Simulation summary

| Formula | Symmetry | System | Method | Remark | Result |
|---|---|---|---|---|---|
| hydroxylated monoclinic HfO2(-111), with 2.3 terminal OH and 2.3 bridging OH per nm² | - | band of the Hf-Cl stretch of Cl bonded to Hf (mixed with the skeletal bend at Hf bonded to three Cl and three O; skeletal bend at Hf bonded to Cl and six O; one mode per cell) at the reacting site before the step O-H* + O-HfCl3* → (O)2HfCl2* + HCl (earlier: HfCl4 binds at O-H and loses Cl as HCl), 1.3 nm² cell | PBEsol | such values missed their lab check in r2SCAN+rVV10; less sure, as it couples to atoms that were held | harmonic frequency 350 cm^-1 |
| OH-terminated amorphous SiO₂ (4.1 OH nm⁻²) | - | tetrakis(dimethylamido)zirconium adsorbed on a full inhibitor layer of acetic acid (bound by AcOH + OH* → C2H3O2* + H2O; 3.4 per nm²), less one molecule per cell,, supercell area 1.45 nm², p_gas = 10 Pa | transition-state theory on HSE06-D3(BJ)//r²SCAN+rVV10 | not checked against measurements; one patch of a glass that a learned potential made; the slab has a lower form; with estimated vibrations | log₁₀ of the equilibrium fractional surface coverage of the undissociated molecule at 250 °C, reactions excluded -10.4 |
| gaseous MoCl3(NEt2) | - | name: trichloro(diethylamido)molybdenum | ωB97M-V//ωB97X-D3(BJ) | - | Mo 4d character of the vertically ionized orbital 60 %; Cl 3p character of the vertically ionized orbital 30 %; N 2p character of the vertically ionized orbital 6 %; r_rms of the orbital vacated on vertical ionisation 1.7 Å |
| SiHF₂(ads) on Rh(211) | - | - | rev-vdW-DF2 | this method missed its lab check; some starts fell apart, so it may be short-lived | E_form (ref. HF(g), SiH₄(g), H₂(g)) -3.61 eV |
| amorphous phase of InGaZnO₄ (270 K/ps quench) | - | H atom (of a hydroxyl; nearest O at 0.971 and 2.51 Å; its O has Ga at 1.90 Å (which has 4 O), In at 2.30 Å (6 O)) at interstitial H (charge -1; as a hydroxyl; nearest metals Ga at 2.4 Å, In at 2.6 Å, In at 2.6 Å, Zn at 3.0 Å and Ga at 3.2 Å) | HSE06 on r²SCAN geometries | such values missed their lab check, which had only other elements; a learned potential made the glass; it may ionize in a larger cell; metals trap two of the electrons, and in HSE06 such forms are almost never as stable as charge +1; includes a lasting rearrangement of the glass | nuclear quadrupole coupling constant C_Q of ²H 0.284 MHz; electric field gradient asymmetry parameter 0.04 |
| CH₃ adsorbed on Cu(111) | - | simulation cell of 0.9 nm² in the surface plane | rev-vdW-DF2 | a forced packing, past saturation | Φ at 12.2 adsorbates per nm² 4.78 eV; adsorbate Bader charge, averaged over the adlayer, at 12.2 adsorbates/nm² -0.29 e |
| otherwise H-passivated Si(111) surface | - | reaction CH3* + H* → CH4(g) (recombinative desorption) at two neighbouring top atoms (Si-CH3 and Ge-H), 1.15 nm² slab cell | transition-state theory on r²SCAN+rVV10 | this method missed its lab check on barriers; a state with two lone dangling bonds may have a lower, spin-polarized form | log10[k(400 °C)/s⁻¹] -7.2; log10[k(600 °C)/s⁻¹] -2.5; log10[k(800 °C)/s⁻¹] 0.5; log10[k(1000 °C)/s⁻¹] 2.5 |
| Mo2C | Pbcn | Mo migration by the vacancy mechanism, self-diffusion, axes a < c < b | RPBE on r²SCAN geometries | not checked against measurements; activation energies built on it missed their lab check | E_m in the (010) plane 2.48 eV; upper limit on the migration energy for diffusion in all three dimensions 2.72 eV |